DFT results

| Compound | Space group | System | Theory | Remark | Lowest of the three local vibrational mode energies of I (host atoms fixed) [meV] | I vibrational energy ħω (middle of three modes, frozen host lattice) [meV] | Highest of the three localised-mode energies of iodine (frozen host) [meV] |
|---|---|---|---|---|---|---|---|
| platinum | Fm-3m, no. 225 | diffusion of interstitial I, migrating iodine ejects and replaces a lattice platinum atom, at the top of the energy profile for 3D diffusion, with 6 Pt around I and host Pt forced off the regular sites | r2SCAN | run without spin, though r2SCAN would give the crystal moments | 16 | 19 | 36 |
| trinickel aluminide | Pm-3m, no. 221 | interstitial I atom, another low site, I takes a site of Al and pushes that atom out, I next to 12 Ni, one Al atom moved from its own site to a site of Ni, host Ni displaced off the lattice sites, 0.04 Å from the nearest ideal Al site | r2SCAN | run without spin, though r2SCAN would give the crystal moments | 16 | 17 | 20 |